DFT results

optB88-vdW//r2SCAN+rVV10 run on pristine W(110), reaction WCl5 → WCl4* + Cl* at a full inhibitor layer of acetylacetone (enol) (bound by Hacac → C5H7O2* + ½ H2; 2.7 per nm²), less one molecule per cell,, 1.48 nm² periodic slab model (remark: not checked against measurements) finished: apparent barrier (transition state vs. separated reactants) = -5.28 eV, activation energy from the adsorbed state = 0.26 eV, energy change of reaction from isolated reactants to adsorbed products = -5.27 eV
r2SCAN+rVV10 run on methylated silica glass (SiCOH) with three Si atoms for every two methyl groups (simulation cell Si₂₇C₁₈O₄₅H₅₄), one CO molecule, at the saddle point of the hop through one cell's limiting aperture, centered 2.22 Å from the closest atom of the undeformed glass, nearest contact C–H 2.38 Å (remark: the glass is a bond-switching model; a lower path may be missing; the top is approximate, as no saddle converged) finished: sum of the net Bader charges of the molecule's atoms = -0.02 e, guest molecule bond length = 1.137 Å, max. glass-atom displacement = 1.11 Å, strain energy stored in the glass = 0.12 eV
harmonic transition-state theory on RPBE//rev-vdW-DF2 run on *AlHCl₂ → *AlHCl + *Cl over Ir(111) (remark: a bond is so stretched that an adsorbate may be little more than its pieces) finished: log10 of the forward rate constant in s⁻¹ at 200 °C = 8.8, log10 of the forward rate constant in s⁻¹ at 300 °C = 9.5, log10 of the forward rate constant in s⁻¹ at 400 °C = 10.0, log10 of the reverse reaction rate per site in s⁻¹ at unit coverages and 300 °C = 11.0
DD-r2SCAN run on monoclinic hafnium oxide (space group P2₁/c, monoclinic), substitutional Ru impurity at the Hf site (Ru_Hf), total magnetic moment 2 μB for q = +2 and 3 μB for q = +1 finished: ΔQ (+2/+1) = 4.15 amu^½ Å, maximum ionic displacement between the +2 and +1 charge states = 0.42 Å
PBE0-D3(BJ)//ωB97X-D3(BJ) run on dissociative electron attachment to gas-phase InFI yielding I⁻ and InF (remark: not checked against measurements) finished: thermochemical threshold at 0 K = -2.11 eV
harmonic transition-state theory on optB88-vdW//rev-vdW-DF2 run on reaction AlH3(N(CH3)3)* → AlH2(N(CH3)3)* + H* on Al/Ni-terminated NiAl(110) precovered with 3.2 CH2CHCH2 per nm², periodic surface cell of 0.94 square nanometres (remark: the same calculation in rev-vdW-DF2 missed its lab check on clean surfaces' barriers; may be too fast, as any rise to the separated fragments isn't counted) finished: log10 of the forward rate constant in s⁻¹ at 200 °C = 11.3, log10 of the forward rate constant in s⁻¹ at 300 °C = 11.6, log10 of the forward rate constant in s⁻¹ at 400 °C = 11.8, log10 of the reactive sticking probability at 300 °C, assuming no blocking by the layer = 0.0
PBE0-D3(BJ)//ωB97X-D3(BJ) run on gas-phase ligand exchange Ni(CH2CHCH2)Cp + AlCl3 → Ni(CH2CHCH2)Cl + AlCpCl2 (remark: not checked against measurements) finished: 298 K reaction enthalpy = 89.0 kJ mol⁻¹
r2SCAN+rVV10 run on pristine Mo(110), reaction HfCp(OMe)3 → Hf(C5H5)(OMe)2* + OMe* (HfCp(OMe)3 = (cyclopentadienyl)trimethoxohafnium), 1.12 nm² periodic slab model (remark: not checked against measurements) finished: ΔE, separated reactants → adsorbed products, annealed surface = -3.52 eV